Formula & Symmetry & Theory & Result \\
\hline
Ca$_{9}$O$_{2}$F$_{14}$ & P-3 & DFT-HSE06 & calculated least direct gap 6.19 eV; calculated band gap with spin-orbit coupling 6.18 eV \\
InRh$_{4}$Zr$_{3}$ & Pmma & DFT-r2SCAN & interband ε2 (0.5 eV) 74; interband ε2 (0.75 eV) 38; interband ε2 (1 eV) 31; interband ε2 (1.25 eV) 25; interband ε2 (1.5 eV) 18; interband ε2 (2 eV) 13 \\
Sr$_{3}$Ge$_{2}$B$_{6}$O$_{16}$ & P-1 & DFT-r2SCAN & bulk modulus 92 GPa \\
CaLa2Sc2In5 & P4/mbm & DFT-r2SCAN & electrons per atom (filled shells, La 5d) 2.3; band centre from the Fermi level (filled shells, La 5d) -1.69 eV; electrons per atom (filled shells, La 4f) 0.2; band centre from the Fermi level (filled shells, La 4f) -0.81 eV; electrons per atom (filled shells, Sc 3d) 1.8; band centre from the Fermi level (filled shells, Sc 3d) -1.30 eV \\
LiMnF$_{4}$·H$_{2}$O & Pnma & r²SCAN+U & effective density of valence states at 300 K 1.2e+20 per cm³; distance to the next valence band of its spin 0.00 eV; distance to the valence top of the other spin 1.40 eV \\
Bi$_{3}$S$_{4}$Cl & C2/m & r²SCAN+rVV10 & calculated least direct gap 1.05 eV; calculated band gap with spin-orbit coupling 0.26 eV \\
HgSr$_{2}$O$_{2}$At$_{2}$ & C2/m & r²SCAN+rVV10 & electron mass (at 12° from a) 0.28 m_e; electron mass (at 12° from the normal to the ab plane) 0.36 m_e; electron mass (along b) 0.39 m_e \\
ScNbRh6 & P-6m2 & DFT-r2SCAN & quadrupole coupling size (Nb) 5.35 MHz; highest NQR line (Nb) 0.892 MHz \\